{"formula": "lukechangite-(Ce) (Na3Ce2C4O12F)", "xc": "HSE06", "calculated band gap [eV]": 4.55}